Crystal & Symmetry & System & Method & Remark & Result \\
\hline
BaSrTi$_{2}$O$_{6}$ (BST 50/50) & Amm2 & ε$_{biax}$ = +1.2% in the (001) plane & rigid-ion Morse (force field) & doubtful & lowest optical phonon at the zone centre (negative if imaginary) 110.0 cm⁻¹ \\
B5AlN6 & R3 & - & DFT (LDA) & - & hole mass (harmonic mean over directions) 0.733 m_e \\